When Fe substituting for Ir (site 1 of 2) in SrIr2P2 (space group P32) (1 in 18) is calculated with r2SCAN meta-GGA, the net spin moment of the cell is 1 μB and the largest spin moment on one atom is 1.638 μB.

When a neutral K vacancy in RbKNaSb (space group F-43m) (32-atom cell) is calculated with LAK (remark: doubtful), the net spin moment of the cell is 1 μB.

When Mn on the Sb site (MnSb) (6-fold site) in Sb4Te3 (space group R-3m, No. 166) (1 in every 28 substituted) is calculated with CAM-B3LYP, the net spin moment of the cell is 6 μB and the largest spin moment on one atom is 4.620 μB.

We ran DFT (PBEsol) on La on the U site (LaU) in rock salt uranium arsenide (1 in every 16 substituted) (remark: doubtful) and found that its net spin moment of the cell is 33.92 μB.

We ran r2SCAN meta-GGA on S on the F site (SF) (site 1 of 2) in Ba2CdSe2F2 (space group P-4m2, No. 115) (1 in every 8 substituted) and found that its net spin moment of the cell is 1 μB and its largest spin moment on one atom is 0.346 μB.

We ran DFT (PBEsol) on a neutral Sn vacancy (next to 4 Si) in Sn3GeSi2 (space group I-4m2) (30-atom cell) (remark: doubtful) and found that its net spin moment of the cell is 0.227 μB and its largest spin moment on one atom is 0.049 μB.

When Si on the Se site (Si_Se) in 1T-vanadium diselenide (1 in every 18 substituted) is calculated with HSE06+D3(BJ) (remark: doubtful), the net spin moment of the cell is 4.979 μB and the largest spin moment on one atom is 1.668 μB.

We ran DFT-LDA on Ge on the Ga site (GeGa) in AgCd2GaSe4 (space group I-42m, No. 121) (1 in every 5 substituted) (remark: doubtful: the moment doesn't fit the electron count, so bands are partly filled on this k-mesh) and found that its net spin moment of the cell is 0.696 μB and its largest spin moment on one atom is 0.109 μB.

When Se on the Cl site (SeCl) (2-fold site) in TaOCl2Br (space group C2/m, No. 12) (1 in every 12 substituted) is calculated with r2SCAN+rVV10, the net spin moment of the cell is 1 μB and the largest spin moment on one atom is 0.673 μB.

We ran r2SCAN meta-GGA on As on the Te site (AsTe) in Mg2CdHgTe4 (space group I-4, No. 82) (1 in every 16 substituted) (remark: doubtful) and found that its net spin moment of the cell is 0.301 μB and its largest spin moment on one atom is 0.071 μB.

When W on the Sb site (WSb) (5-fold site) in stibnite antimony trisulfide (space group Pnma, No. 62) (1 in every 16 substituted) is calculated with mBEEF, the net spin moment of the cell is 3 μB and the largest spin moment on one atom is 1.933 μB.

We ran MS1 on a neutral As vacancy (VAs) (site 4 of 4) in In5AlP2As4 (space group P3m1, No. 156) (48-atom supercell) (remark: doubtful: the moment doesn't fit the electron count, so bands are partly filled on this k-mesh) and found that its net spin moment of the cell is 0.556 μB and its largest spin moment on one atom is 0.059 μB.

We ran r2SCAN+D3(BJ) on Nb on the Zr site (NbZr) in cubic magnesium hexafluorozirconate (1 in every 4 substituted) and found that its net spin moment of the cell is 1 μB and its largest spin moment on one atom is 0.611 μB.

We ran r2SCAN+D3(BJ) on Sn on the Bi site (SnBi) (14-fold site) in Sr8Bi4OF2 (space group I4/mmm, No. 139) (1 in every 8 substituted) (remark: doubtful: the moment doesn't fit the electron count, so bands are partly filled on this k-mesh) and found that its net spin moment of the cell is 0.546 μB and its largest spin moment on one atom is 0.171 μB.

When a neutral I vacancy (VI) in TiClI2 (space group Cmcm, No. 63) (32-atom supercell) is calculated with optB88-vdW (remark: doubtful: the moment doesn't fit the electron count, so bands are partly filled on this k-mesh), the net spin moment of the cell is 4.5 μB and the largest spin moment on one atom is 0.951 μB.

When Sn on the Al site (SnAl) (site 2 of 4) in In2Al4As5Sb (space group P3m1, No. 156) (1 in every 16 substituted) is calculated with HSE06 hybrid DFT (remark: doubtful), the net spin moment of the cell is 0.000 μB and the largest spin moment on one atom is 0.000 μB.